Computed values

r2SCAN on r2SCAN+rVV10 geometries run on α-cristobalite SiO2 (101) with silanol number α_OH = 4.9 nm⁻² (single silanols), intact adsorbed Al(OEt)3, adsorbed at a surface density of 0.61 × 10¹⁴ per cm² finished: shift of the vacuum level by the adsorbate (relative to the adsorbate-free surface) = -0.19 eV